## In2CoNiSb2 (space group R3m)
DFT-PBEsol results
formation energy: -0.13 eV per atom